revTPSS predicts that Sn at the Al position (SnAl) (next to 3 Mg and 6 Y) in trigonal MgYAl (space group No. 157) (1-in-9 replacement) has a density of states within about 0.4 eV of the Fermi level of 0.446 states/eV per atom.